First-principles data

Crystal, Space group, System, Method, Remark, Full width at half maximum of the emission band at 0 K for hole capture at charge -1 [eV]
monoclinic hafnium oxide, P21/c, "tin at the hafnium position, net spin 0 μB at charge 0 and 1 μB at charge -1", HSE, one charge is never the lowest (negative U); the host also self-traps holes; such values missed their lab check, 0.63